Simulation summary

r2SCAN predicts that a neutral missing Hg atom (V_Hg) (site 5 of 5) in ordered HgS0.6Te0.4 [Cm] (30-atom simulation cell, with respect to the elemental phases) has a ΔEf of 1.2 eV.
PBE predicts that a neutral interstitial B atom (B_i) in B1 indium(III) nitride (32-site supercell, μ_In at the In-rich limit) has a ΔEf of 3.2 eV.
MACE-MPA-0+D3(BJ) (machine-learned potential) gives a neutral missing Sb atom (V_Sb) in zinc blende indium(III) antimonide [F-43m] (32-site supercell, μ_Sb at the Sb-rich limit) a ΔEf of 1.4 eV.
MACE-MPA-0 (machine-learned potential) gives the neutral N self-interstitial (N_i) in chalcopyrite magnesium silicon nitride [I-42d] (32-atom simulation cell, with respect to the elemental phases) a ΔEf of 3.6 eV.
PET-OMat-S (machine-learned potential) predicts that a neutral missing Sn atom (V_Sn) (site 3 of 3) in ordered Sn0.3Si0.7 [Cm] (30-site supercell, μ_Sn at the Sn-rich limit) has a ΔEf of 2.6 eV.
r2SCAN gives the neutral Si self-interstitial (Si_i) in alpha-ThSi2-type lanthanum disilicide [I41/amd] (30-site supercell, μ_La at the La-rich limit) a ΔEf of 4.3 eV.
PBE+D4 predicts that a neutral missing Zn atom (V_Zn) (site 3 of 3) in 6H-zinc(II) sulfide [P63mc] (36-site supercell, μ_S at the S-rich limit) (remark: doubtful: it includes the strain energy of another functional's geometry) has a ΔEf of 2.0 eV.
r2SCAN+D3(BJ) gives a neutral Sn vacancy in TaSnS4 [P-3m1] (24-atom cell, from the pure elements) a ΔEf of 5.7 eV.